Simulation summary

* V₁₂Al₃C₈ in P6₃/mcm, Si at infinite dilution: r2SCAN (remark: it replaces Al) heat of solution at saturation 0.19 eV, change of volume -2.8 Å³ per solute atom
* CsCl-type RuAl, V at infinite dilution: r2SCAN (remark: it replaces Al) heat of solution at saturation 0.01 eV, change of volume -0.1 Å³ per solute atom
* ZrCuSiP in P4/nmm, Sb at infinite dilution: r2SCAN (remark: it replaces Si) heat of solution at saturation 1.02 eV, change of volume 9.6 Å³ per solute atom
* β-Mn₃Al₉Si, As at infinite dilution: r2SCAN (remark: it replaces Al) heat of solution at saturation 1.76 eV, change of volume 0.0 Å³ per solute atom
* ZrSi2 in Cmcm, dilute Sb solute: r2SCAN (remark: it replaces Si) heat of solution at saturation 0.78 eV, change of volume 10.2 Å³ per solute atom
* Ni2HfSb in P63/mmc, dilute Cu solute: r2SCAN (remark: it replaces Ni) heat of solution at saturation 0.49 eV, change of volume 2.1 Å³ per solute atom
* Sc2Co21B6 in Fm-3m, dilute Zn solute: r2SCAN (remark: it replaces Co) heat of solution at saturation -0.06 eV, change of volume 0.8 Å³ per solute atom
* Zr₃Zn₃N in Fd3̄m, Au at infinite dilution: r2SCAN (remark: it replaces Zn) heat of solution at saturation -0.09 eV, change of volume 2.4 Å³ per solute atom
* Y₆Co₂Ga in Immm, Al at infinite dilution: r2SCAN (remark: it replaces Ga) heat of solution at saturation -0.17 eV, change of volume 3.3 Å³ per solute atom
* orthorhombic MnCoSi in Pnma, P at infinite dilution: r2SCAN (remark: it replaces Si) heat of solution at saturation 0.15 eV, change of volume -1.5 Å³ per solute atom
* LaScSb in I4/mmm, Si at infinite dilution: r2SCAN+rVV10 (remark: it replaces Sb) heat of solution at saturation 0.26 eV, change of volume -8.7 Å³ per solute atom
* AlB2-type TaB₂ in P6/mmm, Al at infinite dilution: r2SCAN (remark: it replaces Ta) heat of solution at saturation 0.78 eV, change of volume -1.9 Å³ per solute atom, strongest binding with a neighbouring vacancy -0.09 eV